Simulation summary

Compound & Symmetry & System & Theory & E(ε) − E(0) [meV atom⁻¹] & ⟨σ$_{∥}$⟩ (tension positive) [GPa] \\
\hline
WTiSn2Se8 & C2/m & +1% biaxial strain in the (001) plane & MACE-MPA-0 (machine-learned potential) & 0.868 & 0.524 \\